DFT results

Q: What does r2SCAN+rVV10 give for an isolated Ta adatom on strained Cu(100) (in-plane ε_xx = ε_yy = −3%) (remark: functionals disagree on its spin)?
A: The minimum adatom–Cu distance at the TS of the lowest-barrier hop is 2.35 Å, the height above the topmost atom of the clean surface at the saddle point of the lowest-barrier hop is 1.76 Å, the Bader charge at the saddle point of the lowest-barrier hop is 0.62 e and the unsigned Hirshfeld spin moment of the adatom in the transition state for the easiest hop is 1.96 μB.